Calculated properties

Task: estimate the r2SCAN+U result for CrPO4 [Imma].
Answer: rms displacement at 298 K (O, a) 0.081 Å, rms displacement at 298 K (O, b) 0.072 Å and rms displacement at 298 K (O, c) 0.076 Å

Task: estimate the r2SCAN+U result for Cr-jarosite KCr3(SO4)2(OH)6.
Answer: rms displacement at 298 K (K, c) 0.090 Å, rms displacement at 298 K (K, perpendicular to c) 0.128 Å, rms displacement at 298 K (Cr, c) 0.077 Å, rms displacement at 298 K (Cr, perpendicular to c) 0.066 Å, rms displacement at 298 K (H, c) 0.179 Å and rms displacement at 298 K (H, perpendicular to c) 0.138 Å

Task: estimate the r2SCAN+rVV10 result for C2H12ClNNa2O8P2 [P21/m].
Answer: rms displacement at 298 K (N, a) 0.098 Å, rms displacement at 298 K (N, b) 0.121 Å, rms displacement at 298 K (N, c) 0.133 Å, rms displacement at 298 K (H, a) 0.200 Å, rms displacement at 298 K (H, b) 0.203 Å and rms displacement at 298 K (H, c) 0.178 Å

Q: What does DFT-r2SCAN give for barium disilicate [Pnma]?
A: The rms displacement at 298 K (O, a) is 0.102 Å, the rms displacement at 298 K (O, b) is 0.104 Å and the rms displacement at 298 K (O, c) is 0.112 Å.

Q: What does DFT-r2SCAN give for Ag2CdGeS4 [I-42m]?
A: The rms displacement at 298 K (Ag, c) is 0.169 Å, the rms displacement at 298 K (Ag, perpendicular to c) is 0.207 Å, the rms displacement at 298 K (Cd, c) is 0.157 Å, the rms displacement at 298 K (Cd, perpendicular to c) is 0.134 Å, the rms displacement at 298 K (Ge, c) is 0.105 Å and the rms displacement at 298 K (Ge, perpendicular to c) is 0.102 Å.

Q: What does DFT-r2SCAN give for rhombohedral chromium(III) selenide?
A: The rms displacement at 298 K (Cr, c) is 0.082 Å, the rms displacement at 298 K (Cr, perpendicular to c) is 0.077 Å, the rms displacement at 298 K (Se, c) is 0.088 Å and the rms displacement at 298 K (Se, perpendicular to c) is 0.079 Å.

Q: What does r2SCAN+U give for Ag2CuMnO4 [P2/m]?
A: The rms displacement at 298 K (Ag, a) is 0.118 Å, the rms displacement at 298 K (Ag, b) is 0.095 Å, the rms displacement at 298 K (Ag, c) is 0.077 Å, the rms displacement at 298 K (Cu, a) is 0.076 Å, the rms displacement at 298 K (Cu, b) is 0.069 Å and the rms displacement at 298 K (Cu, c) is 0.088 Å.

Task: estimate the DFT-r2SCAN result for Nd4O4Se3 [Amm2].
Answer: rms displacement at 298 K (Nd, a) 0.078 Å, rms displacement at 298 K (Nd, b) 0.069 Å, rms displacement at 298 K (Nd, c) 0.079 Å, rms displacement at 298 K (O, a) 0.081 Å, rms displacement at 298 K (O, b) 0.074 Å and rms displacement at 298 K (O, c) 0.093 Å

Q: What does r2SCAN+rVV10 give for CsSnS3 [P-1]?
A: The rms displacement at 298 K (S, a) is 0.129 Å, the rms displacement at 298 K (S, b) is 0.195 Å and the rms displacement at 298 K (S, c) is 0.152 Å.

Task: estimate the DFT-r2SCAN result for Na2ZnS2 [Ibam].
Answer: rms displacement at 298 K (S, a) 0.127 Å, rms displacement at 298 K (S, b) 0.121 Å and rms displacement at 298 K (S, c) 0.118 Å

Task: estimate the DFT-r2SCAN result for La3CuGeS7 [P63].
Answer: rms displacement at 298 K (La, c) 0.091 Å, rms displacement at 298 K (La, perpendicular to c) 0.084 Å, rms displacement at 298 K (Cu, c) 0.140 Å, rms displacement at 298 K (Cu, perpendicular to c) 0.093 Å, rms displacement at 298 K (Ge, c) 0.077 Å and rms displacement at 298 K (Ge, perpendicular to c) 0.089 Å

Q: What does r2SCAN+rVV10 give for InGeSe3 [P-31m]?
A: The rms displacement at 298 K (In, c) is 0.154 Å, the rms displacement at 298 K (In, perpendicular to c) is 0.103 Å, the rms displacement at 298 K (Ge, c) is 0.126 Å, the rms displacement at 298 K (Ge, perpendicular to c) is 0.092 Å, the rms displacement at 298 K (Se, c) is 0.129 Å and the rms displacement at 298 K (Se, perpendicular to c) is 0.102 Å.